Computed values

* 4H-silicon carbide, Se-on-Si substitution (site 2 of 2), 1 in 16: r²SCAN lattice constant a 3.094 Å, lattice constant c 10.25 Å, mean distance from the doped site to its 4 nearest neighbours 2.118 Å, change in volume per atom 2.914 %
* rhombohedral In₃Te₄ in R3̄m, Pd-on-In substitution (site 1 of 2), 1 in 12: r2SCAN+rVV10 lattice constant a 4.240 Å, lattice constant c 40.81 Å, mean distance from the doped site to its 6 nearest neighbours 2.807 Å, change in volume per atom -2.150 %